DFT results

Within DFT-HSE06, Cu2 Hf1 Te4 Tl2 [P42/mcm] is found to have a computed direct band gap of 1.28 eV.